low-density a-InGaZnO<sub>4</sub> (ρ = 4.75 g/cm³), O atom (of a hydroxyl; neighbours Zn at 2.21 Å (which has 4 O), In at 2.26 Å (6 O), In at 2.43 Å (6 O); H at 0.973 Å; 0.97 Å from the defect) at interstitial H (charge +1; as a hydroxyl; nearest metals Zn at 2.6 Å, In at 2.6 Å, In at 2.7 Å, Ga at 3.3 Å and Ga at 3.6 Å), spectrum broadened by 1 eV, photon energies calibrated using the experimental ZnO peak
functional: LAK with a full core hole on r²SCAN geometries
remark: such values missed their lab check; a learned potential made the glass; includes a lasting rearrangement of the glass
photon energy at which the O K-edge absorption cross section first reaches 0.25 Mb: 533.17 eV
E<sub>centroid</sub> (O K-edge XAS, 528–548 eV): 538.58 eV
O K-edge XANES peak energy (peak 1 of 2): 535.3 eV
E<sub>peak</sub> (O K-edge XAS, 2nd of 2 peaks): 538.0 eV